T′-La2PdO4 [I4/mmm], at 8 GPa
functional: r2SCAN+rVV10
remark: doubtful
D(E) averaged from about 0.2 eV below to about 0.2 eV above EF: 0.252 states/eV per atom

BaCr2Bi2O [P4/mmm]
functional: DFT-PBEsol
D(E) averaged from about 0.2 eV below to about 0.2 eV above EF: 0.770 states/eV per atom
spin polarization near EF: 60.69 %
max. atomic spin moment ms: 2.784 μB

GeMo3Si5 [#8]
functional: DFT-PBE
D(E) averaged from about 0.2 eV below to about 0.2 eV above EF: 0.096 states/eV per atom

Au2CoCu [#12], under +6.75% shear between [100] and [010]
functional: WC
D(E) averaged from about 0.2 eV below to about 0.2 eV above EF: 1.000 states/eV per atom
mean magnitude of the group velocity on the Fermi surface: 2.657 10⁵ m/s
spin polarization near EF: -71.73 %
max. atomic spin moment ms: 1.743 μB

BaCuPbO4 [I4mm]
functional: DFT-PBEsol
D(E) averaged from about 0.2 eV below to about 0.2 eV above EF: 0.382 states/eV per atom

GaHgSb2Zn [#10], at 4 gigapascals
functional: DFT-PBE
D(E) averaged from about 0.2 eV below to about 0.2 eV above EF: 0.389 states/eV per atom

As3Cd4Cu [#187], at 6 gigapascals
functional: DFT (LDA)
D(E) averaged from about 0.2 eV below to about 0.2 eV above EF: 0.355 states/eV per atom

Mo [Im-3m]
functional: DFT (LDA)
D(E) averaged from about 0.2 eV below to about 0.2 eV above EF: 0.627 states/eV per atom
mean magnitude of the group velocity on the Fermi surface: 8.043 10⁵ m/s
polycrystalline shear modulus in the Voigt-Reuss-Hill approximation: 126.1 GPa
Young's modulus (Voigt–Reuss–Hill average): 330.5 GPa
C11: 507.7 GPa
C12: 182.7 GPa
experiment: shear modulus 116 GPa (bcc), Young's modulus 324 GPa (bcc), C11 463.7 GPa (bcc, 298 K), C12 168 GPa (single crystal, 298 K)

VNbN2 [P3m1]
functional: WC
D(E) averaged from about 0.2 eV below to about 0.2 eV above EF: 0.547 states/eV per atom
mean magnitude of the group velocity on the Fermi surface: 2.639 10⁵ m/s

SrZn2Sb2 [P-3m1]
functional: DFT (r2SCAN)
D(E) averaged from about 0.2 eV below to about 0.2 eV above EF: 0.019 states/eV per atom

MoW2Zr [#10], under +1.5% shear between [001] and [010]
functional: SCAN
D(E) averaged from about 0.2 eV below to about 0.2 eV above EF: 0.773 states/eV per atom
mean magnitude of the group velocity on the Fermi surface: 4.957 10⁵ m/s

C3Ta2Ti [#71], (010) biaxial strain, ε = -1%
functional: DFT-PBE
D(E) averaged from about 0.2 eV below to about 0.2 eV above EF: 0.304 states/eV per atom
E(ε) − E(0): 5.233 meV/atom
mean in-plane normal stress in the tension-positive convention: -7.890 GPa

ordered Zr0.5Ti0.5Ge [#166], uniaxial strain ∥ [0001]: +1.6%
functional: DFT-PBE
D(E) averaged from about 0.2 eV below to about 0.2 eV above EF: 0.290 states/eV per atom
mean magnitude of the group velocity on the Fermi surface: 3.760 10⁵ m/s
E(ε) − E(0): 0.674 meV/atom
σ_uniaxial (tensile > 0): 0.650 GPa

C4Ta3Ti [#221]
functional: DFT-PBE
D(E) averaged from about 0.2 eV below to about 0.2 eV above EF: 0.294 states/eV per atom

α-titanium, uniaxial strain ∥ [1-100]: +0.5%
functional: DFT (LDA)
D(E) averaged from about 0.2 eV below to about 0.2 eV above EF: 1.051 states/eV per atom
E(ε) − E(0): 0.121 meV/atom
σ_uniaxial (tensile > 0): 0.442 GPa

N2NbZr [#187], +1% biaxial strain parallel to (0001), zero out-of-plane strain
functional: optB88-vdW
D(E) averaged from about 0.2 eV below to about 0.2 eV above EF: 0.418 states/eV per atom
mean magnitude of the group velocity on the Fermi surface: 3.988 10⁵ m/s
E(ε) − E(0): 4.878 meV/atom
mean in-plane normal stress in the tension-positive convention: 6.472 GPa